Calculated properties

According to r²SCAN+rVV10, NiSb2(101) (Pnnm) on top of MoSi2(001) (I4/mmm) has an interface separation energy of 1.89 J/m2, a shortest film–substrate distance of 2.34 Å and a work function of NiSb2 minus that of MoSi2 of 0.125 eV.
According to r²SCAN+rVV10, BaBr2(100) (Pnma) on top of Al2O3(01-12) (R-3c), lattice match 2 has an interface separation energy of 0.614 J/m2, a shortest film–substrate distance of 2.49 Å and an interface dipole potential step ΔV of 0.0734 eV.
At the r²SCAN+rVV10 level, La4Ti3O12(10-14) (R-3) on top of BaO2(001) (I4/mmm) shows an interface separation energy of 0.756 J/m2, a shortest film–substrate distance of 2.13 Å and an interface dipole potential step ΔV of 0.952 eV.
At the r²SCAN+rVV10 level, ZrO2(001) (P42/nmc) on top of TaON(100) (P21/c) shows an interface separation energy of 3.09 J/m2, a shortest film–substrate distance of 2.03 Å and an interface dipole potential step ΔV of -0.714 eV.
At the r²SCAN+rVV10 level, MgSe(100) (Fm-3m) on top of CuInS2(110) (I-42d) shows an interface separation energy of 0.648 J/m2, a shortest film–substrate distance of 2.55 Å and an interface dipole potential step ΔV of -1.01 eV.
At the r²SCAN+rVV10 level, Fe(110) on TiN(001) (rock salt structure) shows a work of interfacial separation per unit area of 2.73 J/m2, an adhesion energy W_ad (capped at twice the metal's surface energy) of 2.73 J/m2, an equilibrium contact angle of 92.3 deg and a film–substrate separation of 2.09 Å.
At the r²SCAN+rVV10 level, ZrIr3(100) (Pm-3m) on top of NiSb(10-10) (P63/mmc) shows an interface separation energy of 2.82 J/m2, a shortest film–substrate distance of 2.48 Å and a work function of ZrIr3 minus that of NiSb of 0.0939 eV.
At the r²SCAN+rVV10 level, TiC(100) (Fm-3m) on top of Ni3Sn4(001) (C2/m) shows an interface separation energy of 1.74 J/m2, a shortest film–substrate distance of 1.98 Å and a work function of TiC minus that of Ni3Sn4 of 0.182 eV.
According to r²SCAN+rVV10, Fm-3m Ag(100) on Cmcm NiB(010) has an interface separation energy of 2.91 J/m2, a shortest film–substrate distance of 2.37 Å and a work function of Ag minus that of NiB of -0.915 eV.
According to r²SCAN+rVV10, RuAl(100) (Pm-3m) on top of Ga4GeO8(20-1) (C2/m) (remark: this method failed a lab check: work of separation) has an interface separation energy of 1.24 J/m2.
According to r²SCAN+rVV10, BaNb4O6(001) (P4/mmm) on top of TaN(100) (Fm-3m), lattice match 2 has an interface separation energy of 1.42 J/m2, a shortest film–substrate distance of 2.22 Å and a work function of BaNb4O6 minus that of TaN of -0.0274 eV.
According to r²SCAN+rVV10, F-43m BP(110) on I4/mmm Ca4Sb2O(001) has an interface separation energy of 0.882 J/m2, a shortest film–substrate distance of 2.66 Å and an interface dipole potential step ΔV of 2.24 eV.